DFT results

Cs2HgPbS4 (space group C2) by r²SCAN => electron effective mass 0.58 m_e
Zn4SSeTe2 (space group Cm), -3% uniaxial strain along [010] by Stillinger-Weber (force field) => energy relative to the unstrained cell 8.476 meV/atom, uniaxial stress, positive in tension -3.671 GPa
Ra2Be4AsP3 (space group Amm2) by PET-MAD-S 1.6 (machine-learned potential) => shear modulus (Hill average) 38.80 GPa, Young's modulus (Hill average) 95.64 GPa, highest zone-centre vibration of the computed cell 542.4 cm⁻¹, energy of mixing from RaBe2P2 and RaBe2As2 in the I4/mmm structure -1.416 meV/atom, Poisson's ratio (Hill average) 0.232, longitudinal speed of sound in a polycrystal 4.480 km/s
W₄La₂SiGe₃C₂ (space group I4mm), +1.6% [110] uniaxial strain, lateral dimensions fixed by PBEsol => lowest optical phonon at the zone centre (negative if imaginary) 71.80 cm⁻¹